* Ta [Im-3m], P on Ta's site at the 1/2⟨111⟩ edge dislocation, Burgers vector 1/2⟨111⟩, line along ⟨112⟩, glide plane (110), one defect per 8.0 Å of line: DFT-PBEsol dNN(P) in the bulk 2.8 Å, net charge on the phosphorus atom from Löwdin population analysis, in the bulk -0.18 e
* SiC [P63mc], P on Si's site at the C core of the basal 30° Shockley partial, 4H polytype, Burgers vector 1/3⟨1-100⟩, line along ⟨11-20⟩, glide plane (0001), core structure: glide set, with its core atoms paired along the line, one defect per 12.3 Å of line: DFT-r2SCAN nearest-neighbor distance of P at the dislocation core, charge state +1 1.75 Å, Löwdin atomic charge of P at the dislocation core (defect charge state +1) 1.31 e, distance r from the core center, most stable site, charge state +1 4.3 Å, excess Voronoi cell volume in the defect-free core at its preferred segregation site (charge state +1) -3.1 %
* cubic Rh [Fm-3m], P solute substituting for Rh at the 60° dislocation with Burgers vector 1/2⟨110⟩, Burgers vector b = 1/2⟨110⟩, ξ = ⟨110⟩, glide on (111), linear defect density of 1 per 8.0 Å: DFT-PBEsol nearest-neighbor distance of P at the dislocation core 2.39 Å, Löwdin Q(P), core site -0.05 e, distance from the dislocation core center to the most stable site 3.0 Å, excess Voronoi volume of the lowest-energy site, evaluated in the undecorated dislocation core -2.5 %